Computed values

Formula; System; Method; Remark; Result
amorphous InGaZnO4 (cooled at 3 K/ps); "O atom (bonded to 1 Ga and 2 Zn; to 1 Ga and 3 Zn without the defect; 1.88 Å from the defect) at interstitial H (charge -1; as a hydroxyl; nearest metals Ga at 2.4 Å, In at 2.5 Å, Zn at 2.6 Å, In at 2.6 Å and Ga at 3.5 Å)"; r²SCAN; "not checked against measurements; a learned potential made the glass; metals trap two of the electrons, and in HSE06 such forms are almost never as stable as charge +1; includes a lasting rearrangement of the glass; without the cell's charged background, about 0.2 eV higher per unit of positive charge; with the core hole its sign may differ"; "O 1s binding energy shift without final-state effects, relative to the O average in the defect-free film 0.01 eV; initial-state contribution to the O 1s binding energy shift, referenced to the same atom with no defect present -0.29 eV"
α-cristobalite SiO2(101) with 4.9 NH2 per nm²; reaction N-H* + Zr(NMe2)4 → N-Zr(NMe2)3* + HNMe2 (first ligand exchange), 1.63 nm² cell; rev-vdW-DF2//r2SCAN+rVV10; "not checked against measurements; the surface is metastable, as it has a lower form"; "adsorption energy before reaction (negative if bound) -0.82 eV; ΔE_rxn from the separated reactants to the separated products -0.26 eV; reaction energy ΔE, separated reactants → separated products, at the most favorable site found -0.63 eV; reaction energy from separated reactants to adsorbed products, before desorption -1.18 eV; desorption energy of the gas-phase product 0.93 eV"